Calculated properties

Task: estimate the r²SCAN result for CsHf₂N₃ (space group R3m, rhombohedral).
Answer: volumetric mass density 9.58 g/cm3, energy above the convex hull of competing phases 30 meV per atom and cohesive energy (E_coh) 6.08 eV per atom

Task: estimate the r²SCAN result for Y₁₆CdSi₁₁ (space group P-4, tetragonal).
Answer: G 42 GPa and elastic modulus 105 GPa

Q: What does HSE give for AgCuZnGeS₄ (space group I-4, tetragonal)?
A: The E_f is -0.54 eV per atom.

Task: estimate the r²SCAN result for Hf₃C₂ (space group Fddd, orthorhombic).
Answer: volumetric mass density 12.45 g/cm3, energy above the convex hull of competing phases -13 meV per atom, cohesive energy (E_coh) 7.79 eV per atom and total density of states (TDOS) at EF 0.27 per eV per atom